PBEsol run on CuCoS2, (11-20) film, about 12 Å thick (on the ordered crystal's own axes), with Zn for the outermost Co finished: mean distance to the nearest neighbour = 2.150 Å, height between the outermost atoms = 10.03 Å, distance from a replaced site to the nearest atom of the rest of the film = 2.283 Å
r2SCAN run on Ti5Pd (P4/mmm, #123), (1 1 0) face, 4.1 Å thick film finished: mean distance to the nearest neighbour = 2.643 Å, distance between the film's outermost nuclei = 1.982 Å, shortest distance between two atoms = 2.598 Å
PBEsol run on CrCo2Ge (Fm-3m, #225), (1 1 0) face, 4.0 Å thick film finished: mean distance to the nearest neighbour = 2.350 Å, distance between the film's outermost nuclei = 2.244 Å, shortest distance between two atoms = 2.318 Å
r2SCAN run on ordered TiIn0.5Al0.5 (P4/mmm, #123), (1 1 0) face, 8.1 Å thick film finished: mean distance to the nearest neighbour = 2.811 Å, distance between the film's outermost nuclei = 6.547 Å, shortest distance between two atoms = 2.750 Å
r2SCAN run on L10 VIr, (1 0 1) face, 8.7 Å thick film finished: mean distance to the nearest neighbour = 2.508 Å, distance between the film's outermost nuclei = 6.743 Å, shortest distance between two atoms = 2.397 Å
PBEsol run on Ag2Se (Pnma, #62), (0 0 1) face, 13.8 Å thick film finished: mean distance to the nearest neighbour = 2.612 Å, distance between the film's outermost nuclei = 11.63 Å, shortest distance between two atoms = 2.519 Å
PBEsol run on PtAg3Zn4, (110) film, about 8 Å thick, with In for the outermost Ag finished: mean distance to the nearest neighbour = 2.669 Å, height between the outermost atoms = 7.294 Å, distance from a replaced site to the nearest atom of the rest of the film = 2.810 Å
PBEsol run on ordered In0.5Al0.5S (C2, #5), (1 0 0) face, 5.0 Å thick film finished: mean distance to the nearest neighbour = 2.401 Å, distance between the film's outermost nuclei = 3.830 Å, shortest distance between two atoms = 2.243 Å
HSE06 run on ScAl5N6 (P31m, #157), (10-10) face, 9.6 Å thick film finished: mean distance to the nearest neighbour = 1.850 Å, distance between the film's outermost nuclei = 8.239 Å, shortest distance between two atoms = 1.772 Å
PBEsol run on RhAsTe, thin film exposing the (001) face, thickness of about 12 Å, with substitution of the outermost As by Bi finished: mean distance to the nearest neighbour = 2.500 Å, height between the outermost atoms = 11.46 Å, distance from a replaced site to the nearest atom of the rest of the film = 2.632 Å
r2SCAN run on Zr4Al (I4/m, #87), (1 1 0) face, 9.9 Å thick film finished: mean distance to the nearest neighbour = 2.982 Å, distance between the film's outermost nuclei = 8.604 Å, shortest distance between two atoms = 2.944 Å
HSE06 run on RbZnP (P6_3/mmc, #194), (11-20) face, 8.1 Å thick film finished: mean distance to the nearest neighbour = 2.614 Å, distance between the film's outermost nuclei = 7.216 Å, shortest distance between two atoms = 2.202 Å
PBEsol run on Cr2SbTe6 (P-31m), (11-20) surface, 3.5 Å film (remark: not the ground state) finished: mean distance to the nearest neighbour = 2.673 Å, distance between the film's outermost nuclei = 1.834 Å, shortest distance between two atoms = 2.628 Å
r2SCAN run on Cd4SnSe5 (I4/mmm), (100) surface, 8.1 Å film finished: mean distance to the nearest neighbour = 2.639 Å, distance between the film's outermost nuclei = 8.229 Å, shortest distance between two atoms = 2.559 Å
r2SCAN run on MgHg3SeTe3 (R3m), (11-20) surface, 9.1 Å film finished: mean distance to the nearest neighbour = 2.707 Å, distance between the film's outermost nuclei = 7.694 Å, shortest distance between two atoms = 2.579 Å
r2SCAN run on ZrCrB (P4/nmm, #129), (0 0 1) face, 6.7 Å thick film finished: mean distance to the nearest neighbour = 2.334 Å, distance between the film's outermost nuclei = 4.692 Å, shortest distance between two atoms = 2.228 Å
PBEsol run on La3Co2Ge4 (C2/m, #12), (0 1 0) face, 6.2 Å thick film finished: mean distance to the nearest neighbour = 2.527 Å, distance between the film's outermost nuclei = 4.615 Å, shortest distance between two atoms = 2.334 Å
PBEsol run on Ni, (1 1 1) face, 14.0 Å thick film finished: mean distance to the nearest neighbour = 2.435 Å, distance between the film's outermost nuclei = 11.94 Å, shortest distance between two atoms = 2.426 Å
r2SCAN run on Al2B3P4As (R3m), (11-20) surface, 6.9 Å film finished: mean distance to the nearest neighbour = 2.058 Å, distance between the film's outermost nuclei = 6.440 Å, shortest distance between two atoms = 1.899 Å
r2SCAN run on In3Sn (Pm-3m, #221), (1 1 1) face, 10.8 Å thick film finished: mean distance to the nearest neighbour = 3.201 Å, distance between the film's outermost nuclei = 7.994 Å, shortest distance between two atoms = 3.126 Å
r2SCAN run on NbAu4 (I4/m), (110) surface, 4.5 Å film finished: mean distance to the nearest neighbour = 2.757 Å, distance between the film's outermost nuclei = 3.386 Å, shortest distance between two atoms = 2.742 Å
r2SCAN run on Zr5FePt2 (Pbam, #55), (1 0 0) face, 10.7 Å thick film finished: mean distance to the nearest neighbour = 2.524 Å, distance between the film's outermost nuclei = 9.567 Å, shortest distance between two atoms = 2.234 Å
r2SCAN run on SrGeSe3 (C2/m, #12), (0 0 1) face, 4.7 Å thick film finished: mean distance to the nearest neighbour = 2.479 Å, distance between the film's outermost nuclei = 2.974 Å, shortest distance between two atoms = 2.300 Å
r2SCAN run on Mg2Rh (P-62m, #189), (10-10) face, 12.9 Å thick film finished: mean distance to the nearest neighbour = 2.622 Å, distance between the film's outermost nuclei = 11.27 Å, shortest distance between two atoms = 2.558 Å
HSE06 run on LiCdInSe3 (Cm, #8), (0 1 0) face, 4.2 Å thick film finished: mean distance to the nearest neighbour = 2.513 Å, distance between the film's outermost nuclei = 2.739 Å, shortest distance between two atoms = 2.489 Å
r²SCAN+rVV10 run on ScGeTe3 (P2_1/m, #11), 2D form, 2 monolayers finished: mean distance to the nearest neighbour = 2.781 Å, height between the outermost atoms = 17.31 Å, mean spacing of the layers = 10.32 Å
r2SCAN run on ZrGa2Al3 (C2/c, #15), (0 0 1) face, 15.6 Å thick film finished: mean distance to the nearest neighbour = 2.654 Å, distance between the film's outermost nuclei = 14.12 Å, shortest distance between two atoms = 2.542 Å
r²SCAN+D3(BJ) run on Po3Bi2 (R-3m, #166), 2D form, 3 monolayers finished: mean distance to the nearest neighbour = 3.181 Å, height between the outermost atoms = 28.76 Å, mean spacing of the layers = 10.51 Å
r2SCAN run on PdAgZnIn (F-43m), (110) surface, 6.8 Å film finished: mean distance to the nearest neighbour = 2.721 Å, distance between the film's outermost nuclei = 5.121 Å, shortest distance between two atoms = 2.623 Å
r2SCAN run on TaGe2 (P6222), (0001) surface, 11.2 Å film finished: mean distance to the nearest neighbour = 2.586 Å, distance between the film's outermost nuclei = 9.443 Å, shortest distance between two atoms = 2.547 Å
r2SCAN run on Pt7Cu4 (P-1), (010) surface, 9.2 Å film finished: mean distance to the nearest neighbour = 2.590 Å, distance between the film's outermost nuclei = 8.237 Å, shortest distance between two atoms = 2.485 Å
HSE06 run on Na2TlAs (P2_1/m, #11), (0 1 0) face, 11.3 Å thick film finished: mean distance to the nearest neighbour = 2.921 Å, distance between the film's outermost nuclei = 9.446 Å, shortest distance between two atoms = 2.812 Å